Formula	System	Method	Remark	Smallest Ru-Ru separation within the cluster [Å]	Shortest interatomic distance to O in the surface [Å]	Cluster net charge from Bader analysis [e]	Total Hirshfeld spin moment of the cluster [Bohr magnetons]	Cluster/support interaction energy with the isolated cluster kept at its adsorbed geometry (positive for attraction) [eV]
Ru_6 cluster on the clean m-WO3(001) surface	energetically preferred flat adsorption geometry	r²SCAN+rVV10	may include a change of the surface itself; the flat form isn't level	2.31	1.89	2.20	1.5	7.17